DFT results

When HfZrSe2Te2 in P-3m1 is calculated with r2SCAN+D3(BJ), the electronic DOS in a window of about ±0.4 eV centered on the Fermi energy is 0.151 states/eV per atom.